First-principles data

| Crystal | Symmetry | Case | Method | Result | lab value |
|---|---|---|---|---|---|
| hexagonal Ti$_{16}$SiC$_{8}$As$_{7}$ | No. 187 | - | r2SCAN | calculated density 5.56 g/cm^3; E$_{hull}$ (compound itself excluded from the hull) 27 meV per atom; cohesive energy E$_{c}$ 6.00 eV/atom; density of states at the Fermi level 0.53 per eV per atom | - |
| triclinic Ti$_{7}$VF$_{24}$ | No. 2 | - | r²SCAN+U | calculated density 3.16 g/cm^3; E$_{hull}$ (compound itself excluded from the hull) 0 meV per atom | - |
| triclinic BiCoO(AsO$_{4}$) | No. 2 | - | r²SCAN+U | calculated density 6.56 g/cm^3; E$_{hull}$ (compound itself excluded from the hull) -15 meV per atom | - |
| cubic BiPdTe | No. 198 | - | r²SCAN+rVV10 | calculated density 9.80 g/cm^3; E$_{hull}$ (compound itself excluded from the hull) -38 meV per atom; cohesive energy E$_{c}$ 3.50 eV/atom; density of states at the Fermi level 0.46 per eV per atom | density = 10 g/cm³ (michenerite) |
| double perovskite Ba$_{2}$YBiO$_{6}$ | - | - | r²SCAN+rVV10 | calculated density 7.04 g/cm^3; E$_{hull}$ (compound itself excluded from the hull) 7 meV per atom; cohesive energy E$_{c}$ 5.59 eV/atom | - |
| Ca3AgAl3Ge2 | P-62m | - | r²SCAN+rVV10 | calculated density 3.63 g/cm^3; E$_{hull}$ (compound itself excluded from the hull) 94 meV per atom; cohesive energy E$_{c}$ 3.70 eV/atom; density of states at the Fermi level 0.27 per eV per atom | - |
| hexagonal YGaO$_{3}$ | No. 185 | - | r2SCAN | calculated density 5.58 g/cm^3; E$_{hull}$ (compound itself excluded from the hull) 38 meV per atom; cohesive energy E$_{c}$ 6.09 eV/atom | - |
| SnGe23O48 | C2 | - | r²SCANh | calculated density 4.31 g/cm^3; E$_{hull}$ (compound itself excluded from the hull) 73 meV per atom | - |
| orthorhombic Zn$_{2}$GeAs$_{4}$ | No. 62 | - | r2SCAN | calculated density 5.50 g/cm^3; E$_{hull}$ (compound itself excluded from the hull) 59 meV per atom; cohesive energy E$_{c}$ 2.78 eV/atom | - |
| tetragonal CaCdW$_{2}$O$_{8}$ | No. 82 | - | r²SCAN+rVV10 | calculated density 7.17 g/cm^3; E$_{hull}$ (compound itself excluded from the hull) 14 meV per atom; cohesive energy E$_{c}$ 6.09 eV/atom | - |
| tetragonal Rb$_{2}$MgGeTe$_{4}$ | No. 121 | - | r2SCAN | calculated density 4.50 g/cm^3; E$_{hull}$ (compound itself excluded from the hull) -12 meV per atom; cohesive energy E$_{c}$ 2.88 eV/atom | - |
| cubic CrSi | No. 198 | - | r2SCAN | calculated density 5.39 g/cm^3; E$_{hull}$ (compound itself excluded from the hull) 69 meV per atom; cohesive energy E$_{c}$ 4.24 eV/atom; density of states at the Fermi level 0.39 per eV per atom | density = 5.43 g/cm³ (pycnometry) |
| triclinic Nd$_{8}$YCr$_{7}$O$_{24}$ | No. 2 | - | r²SCAN+U | calculated density 6.89 g/cm^3; E$_{hull}$ (compound itself excluded from the hull) 34 meV per atom | - |
| LiPN2 | I-42d | - | r²SCAN+rVV10 | calculated density 2.97 g/cm^3; E$_{hull}$ (compound itself excluded from the hull) -216 meV per atom; cohesive energy E$_{c}$ 4.70 eV/atom | - |
| monoclinic Ti$_{8}$Mo$_{2}$Ir | No. 12 | - | r2SCAN | calculated density 7.17 g/cm^3; E$_{hull}$ (compound itself excluded from the hull) 24 meV per atom; cohesive energy E$_{c}$ 5.34 eV/atom; density of states at the Fermi level 0.99 per eV per atom | - |
| BaAg2S2 | P-3m1 | no spin | r²SCAN+rVV10 | calculated density 5.86 g/cm^3; cohesive energy E$_{c}$ 4.00 eV/atom | - |
| monoclinic Mo$_{11}$FeSi$_{24}$ | No. 5 | - | r2SCAN | calculated density 6.23 g/cm^3; E$_{hull}$ (compound itself excluded from the hull) 67 meV per atom; cohesive energy E$_{c}$ 5.35 eV/atom | - |
| hexagonal BaSi$_{2}$ | No. 191 | - | r2SCAN | calculated density 4.25 g/cm^3; E$_{hull}$ (compound itself excluded from the hull) 63 meV per atom; cohesive energy E$_{c}$ 4.18 eV/atom; density of states at the Fermi level 0.62 per eV per atom | BaSi2 (orthorhombic BaSi2 type, Pnma): density = 3.68 g/cm³ |
| bismuthinite (Bi2S3) | Pnma | - | r²SCAN+rVV10 | calculated density 6.81 g/cm^3; E$_{hull}$ (compound itself excluded from the hull) -83 meV per atom; cohesive energy E$_{c}$ 3.32 eV/atom | density = 6.8081 g/cm³ (bismuthinite, stibnite type, 299 K, X-ray diffraction), cohesive energy = 1393.7 kJ/mol (298.15 K, enthalpy of atomisation at 298 K) |
| monoclinic Ba$_{2}$Ca(BO$_{3}$)$_{2}$ | No. 12 | - | r2SCAN | calculated density 4.72 g/cm^3; E$_{hull}$ (compound itself excluded from the hull) -35 meV per atom; cohesive energy E$_{c}$ 6.31 eV/atom | - |
| cubic ordered InSb$_{0.75}$As$_{0.25}$ | No. 215 | - | r²SCAN+rVV10 | calculated density 5.66 g/cm^3; E$_{hull}$ (compound itself excluded from the hull) 15 meV per atom; cohesive energy E$_{c}$ 2.98 eV/atom | - |
| CsCl-type NiSi | - | - | r2SCAN | calculated density 6.57 g/cm^3; cohesive energy E$_{c}$ 4.90 eV/atom; density of states at the Fermi level 0.212 per eV per atom | NiSi (Pnma): density = 5.93 g/cm³ |
| BaSr2In6O12 | P-6 | - | r2SCAN | calculated density 6.91 g/cm^3; E$_{hull}$ (compound itself excluded from the hull) 18 meV per atom; cohesive energy E$_{c}$ 4.78 eV/atom | - |
| Cd4ZnS5 | R3m | - | r2SCAN | calculated density 4.64 g/cm^3; E$_{hull}$ (compound itself excluded from the hull) 24 meV per atom; cohesive energy E$_{c}$ 2.86 eV/atom | - |
| monoclinic Sr$_{3}$LaCr$_{2}$Mo$_{2}$O$_{12}$ | No. 6 | - | r2SCAN | calculated density 6.14 g/cm^3; E$_{hull}$ (compound itself excluded from the hull) 19 meV per atom; cohesive energy E$_{c}$ 5.91 eV/atom; density of states at the Fermi level 0.26 per eV per atom | - |
| orthorhombic Cs$_{3}$TlBi$_{2}$ | No. 72 | - | r²SCAN+rVV10 | calculated density 5.76 g/cm^3; E$_{hull}$ (compound itself excluded from the hull) 36 meV per atom; cohesive energy E$_{c}$ 2.08 eV/atom | - |
| 1T-TaSe$_{2}$ | - | - | r²SCAN+D4 | calculated density 8.35 g/cm^3; E$_{hull}$ (compound itself excluded from the hull) 34 meV per atom; density of states at the Fermi level 0.54 per eV per atom | density = 8.569 g/cm³ (1T) |
| cubic Ca2Sn | Fm-3m | - | r²SCAN+rVV10 | calculated density 3.11 g/cm^3; E$_{hull}$ (compound itself excluded from the hull) 25 meV per atom; cohesive energy E$_{c}$ 3.39 eV/atom | Ca2Sn (Pnma): density = 3.47 g/cm³ (single crystal, 273 K) |
| Ho2CoAl8 | P4/mmm | - | r2SCAN | calculated density 5.21 g/cm^3; E$_{hull}$ (compound itself excluded from the hull) 5 meV per atom; density of states at the Fermi level 0.28 per eV per atom | - |
| cubic Pa$_{15}$GeN$_{16}$ | No. 229 | - | PBEsol | calculated density 13.29 g/cm^3; E$_{hull}$ (compound itself excluded from the hull) 124 meV per atom; density of states at the Fermi level 0.60 per eV per atom | - |
| rhombohedral ordered Mg$_{0.5}$Hg$_{0.5}$Te | No. 160 | - | r2SCAN | calculated density 5.77 g/cm^3; E$_{hull}$ (compound itself excluded from the hull) 11 meV per atom; cohesive energy E$_{c}$ 2.30 eV/atom | - |
| orthorhombic SrAl$_{2}$O$_{4}$ | No. 62 | - | r2SCAN | calculated density 4.80 g/cm^3; E$_{hull}$ (compound itself excluded from the hull) 162 meV per atom; cohesive energy E$_{c}$ 6.07 eV/atom | - |